Calculated properties

N on O's site in amorphous In-Ga oxide (In:Ga = 3:1) (charge 0, with N bonded to Ga at 1.89 Å, Ga at 1.91 Å, In at 2.19 Å) was studied in DFT-r2SCAN (remark: a learned potential made the glass), where its Bader charge on that N atom equals -1.19 e. the reaction Si(CH3)3(OSiF3) + HF → Si(OH)(CH3)3 + SiF4 in aqueous solution (1 molar in pure water, molecules treated as undissociated, explicit solvent omitted) was studied in DLPNO-CCSD(T)/CBS//B3LYP-D4 plus ωB97M-V/SMD solvation (remark: checked against only a few measurements; the continuum hydrates HF too weakly), where its ΔG of reaction (25 °C) equals -1.7 kJ mol⁻¹. the reactant complex of the gas-phase oxidative addition Ru(CH3)Cp(CO) + HI → RuH(CH3)CpI(CO) (S = 0) was studied in ωB97M-V//ωB97X-D3(BJ) (remark: not checked against measurements), where its ΔH(298 K) relative to separated reactants equals -71.4 kJ mol⁻¹. Within rev-vdW-DF2 with HSE06 band edges, a H atom occupying a N lattice site (H_N) in beta-Si3N4 (space group P63/m, No. 176) (2c site, 3 silicon neighbours, average distance 1.73 Å, chemical potentials fixed at the pure-element values) (remark: not checked against measurements) is found to have a defect formation energy at mid-gap of 5.13 eV and an energetically most favorable charge state, Fermi level halfway between VBM and CBM of 0.00 e. Within r²SCAN+rVV10, the reaction [C6H5N]H* + MoCl5 → [C6H5N]MoCl4* + HCl at a full inhibitor layer of aniline (bound by aniline → C6H6N* + H*; 1.7 per nm²), less one molecule per cell, on unpassivated a-HfO2 slab without adsorbates (1.19 nm² supercell) (remark: not checked against measurements; one patch of a glass that a learned potential made; other bonds change too; the reference layer relaxed to a lower form) is found to have a reaction energy from the separated reactants to the adsorbed products of -3.27 eV and a reaction energy including product desorption, relative to the separated reactants of -2.18 eV. the reaction Mo((CH3)3CN)N* → Mo((CH3)3CN)* + N* on Mo/N-terminated β-Mo2N(001) was studied in harmonic transition-state theory on r²SCAN+rVV10//rev-vdW-DF2 (remark: the same calculation in rev-vdW-DF2 missed its lab check on barriers; the program warned about an electronic state), where its decadic logarithm of the forward rate coefficient in s⁻¹ at 200 °C equals 1.1, its decadic logarithm of the forward rate coefficient in s⁻¹ at 300 °C equals 3.2, its decadic logarithm of the forward rate coefficient in s⁻¹ at 400 °C equals 4.7 and its 300 °C reverse rate constant per site at unit coverages, log10(k/s⁻¹) equals 7.3. Within RPBE on rescaled PBEsol geometries, adsorbed O* on the (111) facet of Rh (space group Fm-3m, No. 225) (stepped (557) surface, unreconstructed, close-packed {100}-faceted steps, 13.1 Å terraces, O adsorbed every 8.0 Å along the step, coordinated to 2 step-edge Rh) (remark: not checked against measurements) is found to have a relative energy ΔE with respect to the most favorable terrace site of -0.27 eV. Within DFT-r2SCAN, an O atom (neighbours Ga at 1.82 Å (which has 4 O), In at 2.10 Å (4 O), In at 2.23 Å (5 O); 3.16 Å from the defect) at an O vacancy (charge +2; the missing O was bonded to 1 In and 2 Zn; nearest metals In at 2.3 Å, Zn at 2.5 Å, Zn at 2.8 Å, Ga at 3.2 Å and Ga at 3.4 Å) in low-density amorphous InGaZnO4 (4.75 g/cm³) (remark: not checked against measurements; a learned potential made the glass; without the cell's charged background, about 0.2 eV higher per unit of positive charge; with the core hole its sign may differ) is found to have a ΔE_B(O 1s, initial state) with respect to the pristine-film O average of 0.60 eV and a ΔE_B(O 1s, initial state) with respect to the same site in the defect-free cell of 1.10 eV.